ordered W0.25Mo0.75 in Pmma, #51 was studied in EAM (force field), where its isotropic shear modulus μ (Hill approximation) equals 131.8 GPa and its isotropic Young's modulus in the Voigt–Reuss–Hill (VRH) scheme equals 342.3 GPa.
rubidium hexachloroplatinate(IV) in Fm-3m, #225 (at the lattice parameters of K2PtCl6) was studied in GW (G₀W₀@PBE), where its calculated Eg equals 3.97 eV.
Within HSE06@PBE, a 2D sheet of germanium monophosphide (biaxial strain ε∥ = -2.4%) is found to have a calculated Eg of 2.28 eV.
ScIn2AlO6 in R3, #146 was studied in HSE03, where its calculated direct band gap equals 4.381 eV.
SiPd in P63/mmc was studied in optB86b-vdW, where its ΔEf equals -0.37 eV/atom. In the lab, SiPd (Pnma) shows a formation enthalpy of -57.8 kJ/mol.
rutile vanadium(IV) oxide in P4_2/mnm, #136 (ε_biax = +2.4% in the (001) plane) was studied in rev-vdW-DF2, where its DOS near EF (about ±0.2 eV) equals 0.578 states/eV per atom, its near-EF spin polarization equals 85.33 % and its max. atomic spin moment ms equals 1.021 μB.
W2MoO9 in P-3m1, #164 (uniaxial [0001] strain of -1.6%) was studied in PBEsol, where its lattice parameter a equals 5.410 Å, its unit-cell edge length c equals 6.479 Å, its mass per unit volume equals 6.144 g cm⁻³, its nearest-neighbor distance averaged over all atoms equals 1.896 Å, its min. W–1NN distance equals 1.902 Å and its distance from tungsten to the furthest atom in its first coordination sphere equals 1.902 Å.
Within PBE, KScSn2O6 in Pmm2, #25 (ε_biax = -0.75% in the (010) plane) (remark: doubtful) is found to have a hole effective mass (harmonic mean over directions) of 3.008 m0.
Within LDA, PtAgNiAl in Pmmm, #47 is found to have a ΔEf of -0.43 eV/atom.
VTaTe4 in P2/m was studied in PBEsol, where its mass per unit volume equals 8.152 g cm⁻³, its nearest-neighbor distance averaged over all atoms equals 2.713 Å, its lattice parameter a equals 6.286 Å, its cell parameter along the b axis equals 3.619 Å, its unit-cell edge length c equals 6.647 Å and its lattice parameter β (conventional cell) equals 90.01 °.
SiGe in P3m1 (-2% uniaxial strain along [0001]) was studied in PBEsol, where its E_strain equals 4.371 meV atom⁻¹ and its stress along the uniaxial loading direction (positive for tension) equals -3.237 GPa.
δ-AuSn (shear strain of +1.5% between the [0001] and [11-20] directions) was studied in PBEsol (remark: without LO-TO splitting), where its highest-frequency Γ mode without LO–TO splitting equals 162 1/cm.
A 2D sheet of ordered WS1.5Se0.5 was studied in PBE (remark: doubtful), where its E_vac − E_CBM equals 3.86 eV.
Within r2SCAN, BaGa2H2 in P-3m1 (-3% uniaxial strain along [0001]) is found to have an average transverse strain of 0.454 %.
Within HSE06, PbSi7C8 in P3m1, #156 (external pressure of 10 GPa) (remark: doubtful: the step to a band edge, which was taken from another method's bands, may not hold here) is found to have a calculated direct band gap of 1.688 eV.
SnMgSe2 in P4mm, #99 (external pressure of 4 GPa) was studied in HSE06, where its calculated Eg equals 0.00 eV.